Computed values

compound, symmetry, case, method, shortest N-C distance [Å], shortest N-W distance [Å], distance of N from the nearest ideal C site [Å], length of N's hop [Å]
tungsten monocarbide, P6̄m2, "migration of the N interstitial, N on the C site with that atom kicked out in the ground state, at the highest saddle point for 3D diffusion, where N has 1 C and 1 W neighbors", r2SCAN, 1.42, 1.84, 1.32, 1.34